Compound & System & Functional & Remark & Result \\
\hline
As-doped 4H-SiC (P6₃mc, 1.56% of C sites substituted, 7.6×10²⁰ cm⁻³) & neutral dopant in a periodic supercell, hexagonal site with 4 Si neighbors, undoped r2SCAN lattice parameters, 3m site symmetry, without SOC & HSE06 on r2SCAN geometries & not checked against measurements; another form is close in energy, and other methods may prefer it; the Fermi level is uncertain & height of the Fermi level above the conduction band bottom 0.303 eV \\
SnO$_{2}$ (P42/mnm) doped on the Sn site at an atomic ratio W/(W+Sn) of 4.17% (1.1×10²¹ cm⁻³) & periodically repeated neutral dopants, lattice constants fixed at the undoped r2SCAN values, no SOC & LAK on r2SCAN geometries & not checked against measurements; dopant states pin the Fermi level, so the carrier count is an estimate & height of the Fermi level above the conduction band bottom 0.865 eV \\
Si3Ge (P-4m2) with As on 12.5% of the Ge sites (1.5×10²¹ cm⁻³) & ordered alloy, periodic array of neutral dopants, at the undoped r2SCAN lattice, no spin-orbit coupling & HSE06 on r2SCAN geometries & not checked against measurements; the sampled k-points may miss some valleys & height of the Fermi level above the conduction band bottom 0.625 eV \\
rhombohedral (R3m) InGaZnO$_{4}$ in which 4% of the Ga is replaced by Zr ([Zr] = 4.9×10²⁰ cm⁻³) & non-SOC calculation, crystal with distinct Ga and Zn layers, ordered array of charge-neutral dopants, undoped lattice constants from r2SCAN & LAK on r2SCAN geometries & not checked against measurements & height of the Fermi level above the conduction band bottom 0.746 eV \\
4H-SiC (P63mc) with As on 2.08% of the Si sites (1.0×10²¹ cm⁻³) & periodic array of neutral dopants, site beside 4 C (quasi-cubic), at the undoped r2SCAN lattice, site symmetry 3m, no spin-orbit coupling & TASK on r2SCAN geometries & not checked against measurements; another form is close in energy, and other methods may prefer it & height of the Fermi level above the conduction band bottom 0.355 eV \\
β-Ga2O3 (C2/m) with Ti on 8.33% of the Ga sites (3.2×10²¹ cm⁻³) & periodic array of neutral dopants, site beside 6 O, at the undoped r2SCAN lattice, no spin-orbit coupling & r²SCAN & not checked against measurements; dopant states pin the Fermi level, so the carrier count is an estimate & E$_{F}$ − E$_{C}$ (rigid-band approximation, undoped host at the same electron concentration) 0.275 eV; density of states at E$_{F}$ with the host bands unperturbed and E$_{F}$ shifted to give the same electron concentration 5.6e+20 per eV per cm³ \\
F-doped InGaZnO$_{4}$ (R3m, 6.25% of O sites substituted, 3.1×10²¹ cm⁻³) & crystal with Ga and Zn in separate layers, periodic array of neutral dopants, site beside 1 Ga and 3 Zn, at the undoped r2SCAN lattice, site symmetry 3m, no spin-orbit coupling & HSE06 on r2SCAN geometries & not checked against measurements; another form is close in energy, and other methods may prefer it & Fermi level referenced to the CBM in the charged, jellium-compensated undoped cell with as many conduction electrons 2.116 eV \\
GaAs (F-43m) with Si on 3.7% of the Ga sites (8.1×10²⁰ cm⁻³) & periodic array of neutral dopants, at the undoped r2SCAN lattice, no spin-orbit coupling & r²SCAN & not checked against measurements; the sampled k-points may miss some valleys & Fermi level referenced to the CBM in the charged, jellium-compensated undoped cell with as many conduction electrons 0.776 eV \\
crystalline germanium (Fd-3m) with 2.0×10²⁰ cm⁻³ of phosphorus impurities occupying 0.463% of the lattice sites & periodically doped with neutral impurities, r2SCAN cell parameters from before doping, excluding SOC, CB edge read at the L point & r²SCAN & not checked against measurements; the sampled k-points may miss some valleys & height of the Fermi level above the conduction band bottom 0.202 eV \\
crystalline silicon (Fd-3m) with 9.2×10²⁰ cm⁻³ of antimony impurities occupying 1.85% of the lattice sites & periodically repeated neutral dopants, lattice constants fixed at the undoped r2SCAN values, no SOC & TASK on r2SCAN geometries & not checked against measurements & height of the Fermi level above the conduction band bottom 0.269 eV \\
4H-SiC (P63mc) with P on 1.56% of the Si sites (7.6×10²⁰ cm⁻³) & periodic array of neutral dopants, site beside 4 C (quasi-cubic), at the undoped r2SCAN lattice, site symmetry 3m, no spin-orbit coupling & LAK on r2SCAN geometries & not checked against measurements; another form is close in energy, and other methods may prefer it & Fermi level referenced to the CBM in the charged, jellium-compensated undoped cell with as many conduction electrons 0.285 eV \\
O-site-doped ZnO (P63mc, [H]/([H]+[O]) = 6.25%, N_H = 2.6×10²¹ cm⁻³) & periodic impurity array (q = 0), undoped r2SCAN latt. params., site sym. 3m, w/o SOC & TASK on r2SCAN geometries & not checked against measurements; another form is close in energy, and other methods may prefer it; the Fermi level is uncertain & height of the Fermi level above the conduction band bottom 1.054 eV \\